Computed values

* Ta₆Cr₃Co₃C₂ (Imm2, No. 44): r²SCAN E_f -0.28 eV/atom
* Y2Se5O13 (P-1): HSE computed bandgap 4.46 eV
* Ba₂Mg₇ (R3̄m, No. 166): r²SCAN net magnetization 0.00 Bohr magnetons per atom
* Pb₂₇AuTi₂O₃₃ (P1, No. 1): r²SCAN+rVV10 (remark: the magnetic order is undecided) net magnetization 0.02 Bohr magnetons per atom
* Sr12ZnCo5Si12O42 (P1): r²SCAN+U bandgap calculated with spin–orbit coupling (SOC) 3.66 eV
* Cu₂HfTe₃ (C2/m, No. 12), hydrogen at an interstitial site: a hydrogen-like model (on r²SCAN+rVV10's band mass) (remark: a hydrogen-like estimate) HSE06 defect acceptor level above the VBM 0.02 eV, deepest defect transition level measured from the nearer of the VBM and CBM (HSE06) 0.02 eV
* Ba₄Cr₂WMoO₁₂ (R3̄m, No. 166): r²SCAN V/N 12.9 Å³/atom
* Sn₂(BF₄)F₃ (P2₁/c, No. 14): r²SCAN+rVV10 mass density 4.30 g/cm^3, energy above the convex hull of competing phases 8 meV atom⁻¹, cohesion energy 4.67 eV/atom
* Zr2TcRu (Fm-3m), (211) surface: r²SCAN vacuum work function 3.61 eV
* Au₅GeO₄ (P2₁/c, No. 14): the study of doping limits (r²SCAN, against HSE06's band edges) n-type Fermi-level pinning position below the conduction band edge 0.18 eV, p-type Fermi-level pinning energy above the valence-band maximum -0.52 eV
* Tl₂BaO₂ (R3̄m, No. 166): r²SCAN+rVV10 net magnetization 0.00 Bohr magnetons per atom
* Pt₂Ge₃ (Pnma, No. 62), phosphorus at an interstitial site: r²SCAN relaxation volume of one P interstitial 20.6 Å³, M_tot(host cell + one P atom) − M_tot(host cell) 0.00 μ_B